| Crystal | System | Functional | Remark | Result |
|---|---|---|---|---|
| freestanding (100)-oriented nonpolar Pbcn ZrO<sub>2</sub> thin film with a thickness of 6 cation layers | Miller indices refer to a 5.0 × 5.6 × 5.2 Å cell, 1 O per 29 Å² cell on each surface replaced by 2 F each | r²SCAN+rVV10 | not checked against measurements; the Pbcn crystal isn't quite a minimum | mean bond length of surface oxygen with 3 cation neighbours 2.12 Å; average Bader charge of 3-fold coordinated surface O -1.33 e; mean bond length of surface oxygen with 4 cation neighbours 2.30 Å; average Bader charge of 4-fold coordinated surface O -1.39 e |
| M-phase (P21/c) Hf<sub>0.5</sub>Zr<sub>0.5</sub>O<sub>2</sub> (110) film with 8 layers of metal ions and vacuum on both sides | alternating Hf and Zr planes, 3 O adsorbed as peroxide on each surface per 38 Å² cell | r²SCAN+rVV10 | not checked against measurements | ⟨d<sub>M</sub>–O⟩ for μ_3-O at the lower-E<sub>vac</sub> surface 2.07 Å; average Bader charge of 3-fold cation-coordinated oxygen at the lower-vacuum-level surface -1.27 e; mean bond length of peroxide O bound to 1 cation (at the face with the lower vacuum level) 2.04 Å; mean Bader charge of peroxide O bound to 1 cation (at the face with the lower vacuum level) -0.57 e; mean bond length of peroxide O bound to 2 cations (at the face with the lower vacuum level) 2.18 Å; mean Bader charge of peroxide O bound to 2 cations (at the face with the lower vacuum level) -0.65 e |